crystal, symmetry, system, method, result
MgN2Sn, "I-42d, tetragonal", -, DFT (r2SCAN), magnetic moment 0.00 μB/atom
PtSb4Zr2, "P2_1/m, monoclinic", -, r2SCAN+rVV10, magnetic moment 0.00 μB/atom
Cu2Se2Tl, "P-3m1, trigonal", -, r2SCAN+rVV10, density 7.62 g/cm³; energy above competing phases 34 meV/atom; cohesive energy 3.47 eV/atom; states at Fermi level 0.51 per eV per atom
La2PrScSe6, "P2_1/c, monoclinic", NSP calculation, DFT (r2SCAN), density 5.49 g/cm³
Mn4AlSnGe, Cm, -, DFT (r2SCAN), volume 15.9 Å³/atom
Cu2P2O7, P-1, -, r2SCAN+rVV10, Young's modulus 88 GPa
Co2Ga2Ge2Mn2Sr, "P4mm, tetragonal", -, DFT (r2SCAN), magnetic moment 0.00 μB/atom
Ag2F6Ru, "P4_2/mnm, tetragonal", -, hybrid DFT (HSE06), calculated band gap 2.22 eV
Bi2IrO7, "C2/m, monoclinic", -, r2SCAN+rVV10, volume 13.5 Å³/atom
F4O5P2Zr, "P2_1/m, monoclinic", (001) facet, r2SCAN+rVV10, ionization potential 8.29 eV
Hf2O5Sr, "P2_1/c, monoclinic", -, DFT (r2SCAN), volume 11.6 Å³/atom
GeRu2O6, Cmmm, -, DFT (r2SCAN), magnetic moment 0.00 μB/atom
Ti3AlP4, P2/m, -, r2SCAN+rVV10, density 3.69 g/cm³; energy above competing phases 220 meV/atom; cohesive energy 5.05 eV/atom; states at Fermi level 0.35 per eV per atom
AsBaNSn2, "Pna2_1, orthorhombic", -, r2SCAN+rVV10, formation energy -0.53 eV/atom
CGeZn, "P-3, trigonal", -, DFT (r2SCAN), formation energy 0.07 eV/atom
FeMo3O6, "Pc, monoclinic", -, r2SCAN+U, shear modulus 59 GPa; Young's modulus 160 GPa